Computed values

| formula | space group | functional | elastic stiffness c13 [GPa] | elastic stiffness c33 [GPa] | elastic stiffness c44 [GPa] | Poisson's ratio from the Hill-averaged bulk and shear moduli |
|---|---|---|---|---|---|---|
| Bi₂Sr₃Se₄Te₂ | #166 | HSE06+D3(BJ) | 31.99 | 64.63 | 39.64 | 0.241 |